Formula	Space group	Case	Method	Result
AuLa2Ge	-	(110)-oriented slab, roughly 10 angstroms thick, using the ordered phase's crystallographic axes, outermost lanthanum atoms replaced by yttrium	r2SCAN meta-GGA	work function 3.47 eV
GaVHf	P4/nmm	-	PET-MAD-S 1.6 (machine-learned potential)	lowest optical phonon at the zone centre (negative if imaginary) 88.00 cm⁻¹